Calculated properties

According to r2SCAN on HSE06 geometries, a carbon substitutional on boron adjacent to an aluminum substitutional on boron in hexagonal BN (at the measured lattice, charge 0, spin 1/2, about C1 symmetry, nucleus: B with 3 N at 1.41 to 1.49 Å, 2.58 Å from the atom with the most spin) (remark: in a test radical the isotropic part was over 25% off the all-electron value) has an isotropic ¹¹B hyperfine coupling constant of 5.95 MHz and a b(¹¹B) (A∥ = a + 2b) of 2.62 MHz.